Computed values

According to DFT-r2SCAN, Ni₂₇Bi₁₅S₁₆ (P1) has a mean atomic volume of 17.7 Å³/atom. According to DFT-r2SCAN, Ir₂Al (P2/m) has a B0 of 285 GPa.